{"formula": "TaNi7", "sg": "I4/mmm", "xc": "r2SCAN", "signed spin polarisation of the current (majority +, minority −) [%]": 24, "minimum plasma energy ħω_p over all directions [eV]": 2.47, "ħω_p (largest principal component) [eV]": 3.11, "bulk resistivity times mean free path, ρ_0λ [10⁻¹⁶ Ω m²]": 12.6, "resistivity times electron mean free path along the axis where the product is smallest [10⁻¹⁶ Ω m²]": 11.1, "ρλ along the worst axis [10⁻¹⁶ Ω m²]": 17.4}
{"formula": "gadolinium iron germanide (GdFe2Ge2)", "sg": "I4/mmm", "xc": "r2SCAN", "volume [A^3/atom]": 16.9}